Calculations on monoclinic SnC₂O₆ (space group C2) with mBJ yield a calculated band gap of 4.56 eV. Calculations on tetragonal Ga₃PAs₂ (space group I4̄m2) with GW (G0W0 from PBE) yield a calculated band gap of 1.37 eV. With DFT-PBEsol, we obtain for tetragonal V₂CrAu (space group P4/mmm) a calculated band gap of 0.00 eV. Calculations on rhombohedral In₂Al₃P₂As₃ (space group R3m) (-1.5% biaxial strain in the (11-20) plane, other dimensions held) with DFT-PBEsol yield a calculated band gap of 0.77 eV.